{"compound": "Sm3Hg8", "space_group": "R-3m", "method": "r2SCAN+rVV10", "remark": "4f levels left out", "calculated band gap [eV]": 0.00}